tetragonal RuAl₂ (space group I4/mmm), uniaxial strain ∥ [110]: -0.75% by GAM → volume per atom 14 Å³ per atom